Simulation summary

| Compound | Symmetry | System | Method | Remark | Result |
|---|---|---|---|---|---|
| Pb interstitial in a-Al2O3 | - | charge state +4, E_F at midgap, averaged over the lowest-energy site of each cell | r2SCAN+rVV10 on r2SCAN geometries | not checked against measurements; a learned potential made the glass | dissolution energy relative to bulk Pb 6.78 eV; insertion energy relative to an isolated Pb atom 3.69 eV |
| an isolated pair of neutral Sc and Hg atoms | - | lowest electronic state found, relative to the separate atoms | scalar-relativistic PBE0 | not checked against measurements | energy relative to the separated atoms at R = 1.3 Å 50.06 eV; energy relative to the separated atoms at R = 1.4 Å 34.36 eV; energy relative to the separated atoms at R = 1.5 Å 23.97 eV; energy relative to the separated atoms at R = 1.6 Å 16.69 eV; energy relative to the separated atoms at R = 1.8 Å 8.112 eV; energy relative to the separated atoms at R = 2 Å 3.876 eV |
| Co(NO)* ⟶ Co* + NO* dissociation on the mixed Al/Co-terminated (110) facet of CoAl | - | - | harmonic transition-state theory on RPBE//rev-vdW-DF2 | may include the slab's own magnetism; the program warned about an electronic state; the saddle has no imaginary mode on a rigid slab; an earlier saddle may be higher | log10 of the reverse reaction rate per site in s⁻¹ at unit coverages and 300 °C 8.9 |
| CH3C(CH2)2NH2* decomposition to CH3C(CH)(CH2)NH2* + H* over Mo/N-terminated β-Mo2N(001) | - | - | rev-vdW-DF2 | - | C-H bond length in the transition state (breaking bond) 1.80 Å; magnitude of the imaginary frequency at the transition state in the rigid-slab approximation 698 cm⁻¹; net Bader charge on the adsorbate in the activated complex -1.00 e; zero-point energy contribution to the forward activation barrier -0.11 eV |
| the reaction H2O* → OH* + H* on Ir(211) | - | - | RPBE//rev-vdW-DF2 | not checked against measurements | Δ_rE for separately adsorbed species -0.65 eV |
| the aqueous cleavage of the Si-N bond of Si(CH3)3-NHSiH3 (a cluster model of SiCN) by H3PO4 | - | 3 further explicit waters, etchant at 1 mol/L, direct path with no adduct | r2SCAN-D4/SMD//B3LYP-D4 | this method missed its lab check; ωB97M-V's Si-N barriers are far below those from measured etch rates | Gibbs free energy barrier at 25 °C (largest rise from the reactants or any preceding minimum) 48.9 kJ mol⁻¹; log10 of the Eyring rate constant per bond (s⁻¹) at 25 °C and 1 M etchant 4.2 |
| 4H-silicon carbide | - | native C interstitial, net spin moment: 1 μB for charge -1, 0 μB for charge -2 | HISS | such values missed their lab check | E_opt (vertical), electron photoionization to the conduction band from charge -2 1.10 eV; vertical emission energy for radiative hole capture at charge state -2 2.58 eV; vertical optical ionization energy, hole to the valence band, initial charge state -1 3.64 eV |
| surface-bound B2 on silicon-terminated tetragonal WSi2(112) | - | - | RPBE//rev-vdW-DF2 | the same calculation in rev-vdW-DF2 missed its lab check | E_f (vs. BH3(g), H2(g)) -0.81 eV |
| otherwise bare InN(10-10) | - | reaction Mg(C5H5)2(g) + NH2* → NH(MgC5H5)* + C5H6(g) (exchange with a surface group; the two bonds swap partners) at a surface In atom, with an H-terminated N neighbour, 1.61 nm² supercell | transition-state theory on HSE06-D3(BJ)//r2SCAN+rVV10 | not checked against measurements; a higher saddle may lie on the way; a lower path may exist; the saddle covers only a later part of the step; the surface rearranged as it relaxed | base-10 logarithm of the rate constant (s⁻¹) at 400 °C, with the start of the path as the reference state -5.4; base-10 logarithm of the rate constant (s⁻¹) at 550 °C, with the start of the path as the reference state -2.0; base-10 logarithm of the rate constant (s⁻¹) at 700 °C, with the start of the path as the reference state 0.4 |
| hydrogenated amorphous silicon carbide (SiC:H) with 42% H (modelled as Si40C44H60) | - | reaction Si-CH3 + HF → Si-F + CH4 of one molecule with one Si-CH3 bond, at one 1.89 Å bond picked for a low product, with the attacked Si bonded to 4 C, and the leaving C to 3 H and 1 Si at angles of 104°, 109° and 122° to the bond | PBE0-D3(BJ) on r2SCAN+rVV10 geometries | not checked against measurements; the glass is a bond-switching model | energy of the pre-reaction complex relative to the gas-phase molecule and the bare glass -0.36 eV |
| Hf–Hf pair (neutral atoms, isolated) | - | pair energy minus the sum of the isolated-atom energies, lowest state found | scalar-relativistic LDA | not checked against measurements | energy relative to the separated atoms at R = 0.4 Å 9838.5 eV; energy relative to the separated atoms at R = 0.45 Å 6829.4 eV; energy relative to the separated atoms at R = 0.5 Å 4823.2 eV; energy relative to the separated atoms at R = 0.6 Å 2466.7 eV; energy relative to the separated atoms at R = 0.7 Å 1313.6 eV; energy relative to the separated atoms at R = 0.8 Å 738.0 eV |
| dinickel silicide | #62 | - | PBEsol on rescaled r2SCAN geometries | not checked against measurements | ballistic conductance per cross-sectional area of the bulk crystal for [100] transport at room temperature 0.686 ×10¹⁵ S/m² |
| amorphous indium gallium zinc oxide with an atomic ratio of In:Ga:Zn = 3:1:1 | - | O atom (bonded to 1 In, 1 Ga and 2 Zn at 1.89 to 2.23 Å), undefected host, quenched structure no. 3 | HSE06 on r2SCAN geometries | such values missed their lab check; a learned potential made the glass | ¹⁷O C_Q -1.98 MHz |
| zinc-blende AlP | F-43m | Cr on Al's site | DD-RSH-CAM | less sure for a partly filled d or f shell; this method missed its lab check | trap level E_t − E_v (+/0) 0.38 eV; trap depth E_c − E_t (+/0) 2.10 eV; trap level E_t − E_v (0/-) 1.24 eV; trap depth E_c − E_t (0/-) 1.25 eV |
| Ge(NCO)3⁻ formation through loss of neutral NCO in DEA to gaseous Ge(NCO)4 | - | - | ωB97M-V//ωB97X-D3(BJ) | not checked against measurements | thermodynamic threshold energy at 0 K 0.09 eV |
| amorphous indium gallium zinc oxide with an atomic ratio of In:Ga:Zn = 2:1:2 | - | Zn atom (bonded to 5 O; 3.47 Å from the defect) at an O vacancy holding one H (charge +1; as H on metal; the missing O was bonded to 1 In, 1 Ga and 1 Zn; nearest metals Ga at 1.6 Å, Zn at 2.0 Å, In at 2.4 Å, Zn at 3.5 Å and Zn at 3.7 Å) | HSE06 on r2SCAN geometries | such values missed their lab check; a learned potential made the glass | ⁶⁷Zn NMR quadrupolar coupling parameter C_Q -15.0 MHz |
| isolated system of one neutral argon atom and one neutral zirconium atom | - | lowest-lying state found, rV(r)/(Z_1Z_2) in atomic units | scalar-relativistic r2SCAN | not checked against measurements; r2SCAN's free Zr atom has a configuration that isn't the lowest in CCSD(T) | Coulomb screening factor for atoms 1 Å apart 0.0128; Coulomb screening factor for atoms 1.1 Å apart 0.00949; Coulomb screening factor for atoms 1.2 Å apart 0.00705; Coulomb screening factor for atoms 1.3 Å apart 0.00524; Coulomb screening factor for atoms 1.4 Å apart 0.00391; Coulomb screening factor for atoms 1.5 Å apart 0.00292 |
| Si₂Ge≡Si• centre near the HfO2/SiO2/Si0.75Ge0.25(001) interface, Si0.75Ge0.25 pseudomorphically strained to Si | - | 0.4 Å into the Si0.75Ge0.25 from interface 1, the upper (001) face of Si0.75Ge0.25 against SiO2, total charge 0, reaction: Si• + H2 → Si-H + H | HSE | one path at one site in one model; the released atom ends up bonded, not free; this method missed its lab check | forward barrier height 1.36 eV |
| the gas-phase ligand exchange PtCl2(CO)2 + SiH2I2 → PtClI(CO)2 + SiH2ClI | - | - | ωB97X-D3(BJ) | - | singlet TS entropy relative to isolated reactants (T = 298 K, p = 1 bar) -177.6 J/(mol K); ZPE(TS) − ΣZPE(isolated reactants) for the singlet path 1.1 kJ mol⁻¹ |
| isolated Pd atom on defective free-standing ML 1H-WSe2 (one V_Se, upper Se sublayer) | - | relaxed adsorption geometry, approach from above | r2SCAN+rVV10 | - | atoms-in-molecules (AIM) charge on Pd -0.30 e; Hirshfeld spin moment of Pd 0.00 μ_B; total magnetic moment 0 μ_B; distance of closest approach between Pd and W atoms 2.64 Å |
| the reaction cyclo[CH2CH2CH2CH2CH2CH2]* → cyclo[CH2CH2CH2CH2CH2CH]* + H* on Rh(211) | - | - | harmonic transition-state theory on r2SCAN+rVV10//rev-vdW-DF2 | the same calculation in rev-vdW-DF2 missed its lab check on barriers; the slab's lower magnetic state isn't used | log10 of the forward rate constant in s⁻¹ at 200 °C 9.1; log10 of the forward rate constant in s⁻¹ at 300 °C 9.7; log10 of the forward rate constant in s⁻¹ at 400 °C 10.2; log10 of the reverse reaction rate per site in s⁻¹ at unit coverages and 300 °C 6.3; log10 of the reaction probability per incident gas molecule at 300 °C 0.0 |
| solid In2(C10H22N2O2)(Me)4 (C10H22N2O2 has SMILES CC(C)(C)N([O-])CCN([O-])C(C)(C)C) | - | molecular solid, C2/c, 2 f.u. per primitive cell, assumed isostructural with the gallium analogue | PBE0-D4//rev-vdW-DF2 | the same calculation in rev-vdW-DF2 missed its lab check on differences between like compounds; the real compound may be bridged, and far less volatile | sublimation energy at 0 K without ZPE 104.6 kJ mol⁻¹; enthalpy of sublimation at 298 K, estimated as the static sublimation energy minus 2RT 99.7 kJ mol⁻¹; D4 dispersion contribution to the static sublimation energy 114.4 kJ mol⁻¹ |
| low-density non-crystalline InGaZnO4 (mass density 4.75 g/cm³) | - | Ga atom (neighbours O at 1.81, 1.84 and 1.92 Å; H at 1.63 Å; nearest metal Zn at 2.95 Å; 1.63 Å from the defect) at an O vacancy holding one H (charge +1; as H on metal; the missing O was bonded to 2 Ga and 1 Zn; nearest metals Zn at 2.0 Å, Ga at 2.5 Å, Ga at 3.3 Å, In at 3.6 Å and In at 3.7 Å) | HSE06 on r2SCAN geometries | such values missed their lab check; a learned potential made the glass; includes a lasting rearrangement of the glass | C_Q (e²qQ/h) of ⁷¹Ga -20.4 MHz; asymmetry parameter of the nuclear quadrupole interaction 0.80 |
| clean ruthenium (0001) surface | - | full inhibitor layer of 3-hexyne (bound by hexyne → C6H9* + ½ H2), surface cell area 1.57 nm², 3.2 molecules nm⁻² | r2SCAN+rVV10 | - | workfunction 3.38 eV |